First-principles data

cubic Hg2NaSr (space group Fm-3m, no. 225), wavelength: 800, thickness: 10
functional: PBEsol, for the best-conducting or the mean polarisation
remark: above a zero of ε1 at 2.72 eV that is too damped to count
energy of the first plasmon for the polarisation of highest conductivity or averaged over polarisations: 6.36 eV

orthorhombic lutetium tritelluride (LuTe3) (space group Cmcm, no. 63), wavelength: 633, thickness: 10
functional: r2SCAN, for the best-conducting or the mean polarisation
energy of the first plasmon for the polarisation of highest conductivity or averaged over polarisations: 17.40 eV

tetragonal ordered Mg0.6Cd0.4 (space group P4/mbm, no. 127)
functional: r2SCAN, for the best-conducting or the mean polarisation
energy of the first plasmon for the polarisation of highest conductivity or averaged over polarisations: 9.16 eV

orthorhombic ordered MgIn0.5Ga0.5 (space group Pmmm, no. 47)
functional: r2SCAN, for the best-conducting or the mean polarisation
energy of the first plasmon for the polarisation of highest conductivity or averaged over polarisations: 12.79 eV

Hf2Al3 (space group Fdd2)
functional: r2SCAN, for the best-conducting or the mean polarisation
energy of the first plasmon for the polarisation of highest conductivity or averaged over polarisations: 17.15 eV

tetragonal IInLi (space group I4/mmm, no. 139)
functional: r2SCAN+rVV10, for the best-conducting or the mean polarisation
energy of the first plasmon for the polarisation of highest conductivity or averaged over polarisations: 3.65 eV

MgPd2Sn2 (space group P-3m1), wavelength: 633, thickness: 10
functional: PBEsol, for the best-conducting or the mean polarisation
remark: above a zero of ε1 at 1.34 eV that is too damped to count
energy of the first plasmon for the polarisation of highest conductivity or averaged over polarisations: 12.06 eV

orthorhombic CsTe6Th2 (space group Amm2, no. 38)
functional: r2SCAN+rVV10, for the best-conducting or the mean polarisation
remark: above a zero of ε1 at 2.18 eV that is too damped to count
energy of the first plasmon for the polarisation of highest conductivity or averaged over polarisations: 11.79 eV

rhombohedral Hg3Li5 (space group R-3m, no. 166)
functional: r2SCAN, for the best-conducting or the mean polarisation
energy of the first plasmon for the polarisation of highest conductivity or averaged over polarisations: 5.82 eV

Na2Li2Au (space group P4/nmm)
functional: r2SCAN, for the best-conducting or the mean polarisation
energy of the first plasmon for the polarisation of highest conductivity or averaged over polarisations: 6.90 eV

hexagonal Ga3Zr5 (space group P6_3/mcm, no. 193)
functional: r2SCAN, for the best-conducting or the mean polarisation
remark: above a zero of ε1 at 0.53 eV that is too damped to count
energy of the first plasmon for the polarisation of highest conductivity or averaged over polarisations: 16.20 eV

tetragonal tantalum dioxide (TaO2) (space group I4_1/amd, no. 141)
functional: r2SCAN+rVV10, for the best-conducting or the mean polarisation
energy of the first plasmon for the polarisation of highest conductivity or averaged over polarisations: 2.90 eV